SCAN+rVV10 gives RhClIBr [C2] a mean atomic volume of 27.4 Å3/atom.
HSE06 gives Sr2SeF2 [I4/mmm] (remark: doubtful) an average electron effective mass of 0.55 m_0.
r2SCAN gives Ga2SSe2 [I41md] a mean atomic volume of 27.7 Å3/atom.
PET-OMat-S (machine-learned potential) gives CoPbF6 [R-3] a single-crystal elastic constant C44 of 31.04 GPa, a Poisson's ratio from the Hill-averaged bulk and shear moduli of 0.107, a polycrystalline longitudinal elastic wave velocity vl of 2.865 km s⁻¹, a polycrystalline transverse sound velocity of 1.900 km s⁻¹ and a θD from elastic constants of 249.4 K.
PBEsol gives Lu3GaAlN5 [I4mm] (remark: without LO-TO splitting) a highest Γ-point phonon frequency of 725 cm⁻¹.
PBEsol predicts that Al4PAs2Sb [R3m] (remark: without LO-TO splitting) has a highest Γ-point phonon frequency of 431 cm⁻¹.
r²SCAN+rVV10 gives MnAl2S2Se2 [P1] a mean atomic volume of 23.0 Å3/atom.
HSE06 gives VCo3Al2 [P4/mmm] (on the lattice of VCo3Ga2) a calculated bandgap energy of 0.00 eV.
MS-B86bl predicts that PrOF [P4/nmm] has a net magnetic moment μ of 0.67 μ_B/atom.
r²SCAN+rVV10 predicts that MgCd2Bi2 [P-3m1] has a calculated bandgap energy of 0.00 eV.
MACE-MPA-0 (machine-learned potential) predicts that Mn5Fe [P-62m] has a mean atomic volume of 10.8 Å3/atom.
HSE06 predicts that BaPb3Ga4O10 [P1] has a calculated bandgap energy of 3.52 eV.
LDA gives NiSiGe [Pmn21] a mean atomic volume of 14.0 Å3/atom.
AM05 predicts that CdAl4As4S [R3m] has a mean atomic volume of 23.3 Å3/atom.
TM predicts that RbKAg2Se2 [P4mm] has an average electron effective mass of 0.15 m_0.
PBEsol gives Li2HgBr4 [I-42m] (remark: without LO-TO splitting) a highest Γ-point phonon frequency of 320 cm⁻¹.
PBEsol predicts that Pd7Ga [Fm-3m] has a minimum optical phonon frequency ω_min at the Γ point (imaginary modes negative) of 61.93 cm⁻¹, a λep of 0.287 and an electron mean free path at 300 K of 5.712 nm.
r2SCAN gives Ba2PdAgC [P4/mmm] a mean atomic volume of 27.1 Å3/atom.
HSE06 gives Cu5Ge [C2/m] (remark: without LO-TO splitting) a highest Γ-point phonon frequency of 221 cm⁻¹.
LDA predicts that TiPt2S2Se4 [P3m1] has a D(E) averaged from about 0.2 eV below to about 0.2 eV above EF of 0.324 states/eV per atom.
PBEsol gives Lu2Zn2Al4SiGe [Amm2] an enthalpy of formation of -0.30 eV per atom.
PBEsol predicts that In6PAs5 [P-4m2] has a minimum optical phonon frequency ω_min at the Γ point (imaginary modes negative) of 38.31 cm⁻¹, a direction-averaged lattice contribution to the thermal conductivity at 300 K of 19.48 W/(m K), a κL (⊥ c, 300 K) of 21.10 W/(m K) and an average κL at 300 K (isotopically pure) of 19.51 W/(m K).
SevenNet-0 (machine-learned potential) predicts that SrAg2S2 [P-3m1] has a mean atomic volume of 22.8 Å3/atom.
HSE06 gives TiCrNiAl [F-43m] (+2.4% uniaxial strain along [001]) (remark: without LO-TO splitting) a highest Γ-point phonon frequency of 317 cm⁻¹.